1. ordered Co$_{2}$Hf$_{0.5}$Zr$_{0.5}$Si$_{1.5}$Ge$_{0.5}$ in Amm2, #38: DFT (PBEsol) mean distance from Ge to its 5 nearest neighbours 2.302 Å